DFT results

DFT-PBEsol predicts that Pb2HfNbO6 [P4/mmm, No. 123] has a DOS within ~0.2 eV of E$_{F}$ of 0.335 states/eV per atom.